Simulation summary

| formula | symmetry | system | theory | remark | result |
|---|---|---|---|---|---|
| Sb2 Te3 | R3̄m | tetradymite structure, (0001)[21̄1̄0] shear, other stresses relaxed | optB88-vdW | - | shear force per unit deformed area at 1.4% shear strain 0.25 GPa; shear force per unit deformed area at 3.5% shear strain 0.54 GPa; shear force per unit deformed area at 4.4% shear strain 0.60 GPa; shear force per unit deformed area at 5.2% shear strain 0.63 GPa; shear force per unit deformed area at 6.1% shear strain 0.62 GPa; shear force per unit deformed area at 7% shear strain 0.59 GPa |
| N4 Si3 | P31c | α-Si₃N₄-type, shear system (0001)[112̄0], remaining stresses relaxed to zero | DFT-PBEsol | the indices depend on the axes' setting, which may be turned 180° about c from the usual one | shear force per unit deformed area at 1.4% shear strain 1.70 GPa; shear force per unit deformed area at 3.5% shear strain 4.25 GPa; shear force per unit deformed area at 7% shear strain 8.51 GPa; shear force per unit deformed area at 10.5% shear strain 12.8 GPa; shear force per unit deformed area at 14% shear strain 17.0 GPa; shear force per unit deformed area at 17.5% shear strain 21.3 GPa |